r²SCAN+rVV10 predicts that the reaction N-H* + Hf(OtBu)4 → N-Hf(OtBu)3* + tBuOH (first ligand exchange) on β-Si$_3$N$_4$ (0001) surface with NH$_2$ and NH densities of 6.0 and 6.0 nm⁻², respectively (1.50 nm² supercell) has a transition-state Bader charge of the reacting N atom of -1.76 e, a transition-state Bader charge of the reacting H atom of 0.56 e, a transition-state Bader charge of the reacting Hf atom of 2.65 e and a transition-state Bader charge of the reacting O atom of -1.23 e.